Calculated properties

near-interface Si dangling bond (three N neighbours) with an extra Br, Si3N4 on polar-face GaN, 1.0 Å into amorphous Si3N4 from interface 2 (N face, (000-1), of GaN)
functional: HSE
remark: one site in one model; the passivant doesn't stay bonded at the defect; the defect moves or rebonds away from this site; its rebonding leaves an atom further out short of a bond
M_tot (spin) for charge state +2: 0.00 μB
d(Br–N), shortest bond of the Br atom, q = +2: 1.915 angstrom
IAO partial charge on Br (charge state +2): 0.35 e

an O vacancy with added N near the interface of orthorhombic HfO2(100) on amorphous SiO2, 0.3 Å into the orthorhombic HfO2 from interface 1
functional: HSE
remark: one site in one model
M_tot (spin) for charge state 0: 1 μB
d(N–Si), shortest bond of the N atom, q = 0: 1.691 angstrom
IAO partial charge on N (charge state 0): -0.73 e
largest local magnetic moment by Hirshfeld analysis, on N, charge state 0: 0.72 μB

interstitial hydrogen close to the interface of a-Al2O3 on 1L MoS2, depth 0.3 Å in 1L-MoS2 (from interface 2), 1 O neighbours at q = +1, 1 S neighbours at q = -1
functional: HSE06+D3(BJ)
remark: one site in one model
M_tot (spin) for charge state -1: 0.00 μB
d(H–S), shortest bond of the H atom, q = -1: 1.386 angstrom
IAO partial charge on H (charge state -1): 0.05 e

single S atom on free-standing h-BN (monolayer), four-atom vacancy of one N and its three neighbours, 6 rim atoms → O, at its landing site
functional: rev-vdW-DF2 on r2SCAN+rVV10 geometries
total spin magnetic moment: 2 μB